According to PBEsol ΔSCF on r2SCAN+rVV10 geometries, a surface Hf atom (bonded to 6 O, and to Br of the adsorbate; 1.1 Å below the adsorbate-free surface's top heavy atom) beside reacted HBr (split into Br (on Hf) and H (on O)) on (001)-oriented monoclinic HfO₂ after surface hydroxylation (7.6 × 10¹⁴ OH/cm² in bridging sites) (adsorbed at an areal density of 0.95/nm²) (remark: its lab check passed, but had no case like this; its calibration, in a metal, may not carry over; other products may be lower; less sure for a transition metal in a compound) has a BE(Hf 4f7/2) relative to E_vac of the surface prior to adsorption (single-line experimental calibration) of 21.31 eV.
At the harmonic transition-state theory on r2SCAN+rVV10//rev-vdW-DF2 level, Cl loss from MoO₂Cl₂* to give MoO₂Cl* and Cl* on the Si-terminated (110) facet of Mo₃Si already carrying 11.8 O adatoms per nm² (lateral cell area: 1.35 nm²) (remark: the same calculation in rev-vdW-DF2 missed its lab check on clean surfaces' barriers; the layer has a lower arrangement that the search missed; the surface itself rearranges; the layer rearranges into a higher form than its reference, and a lower one may exist; any barrier to entering the layer is left out) shows a base-10 logarithm of the reaction probability per incident gas molecule at 300 °C, if not blocked by the layer of 0.0.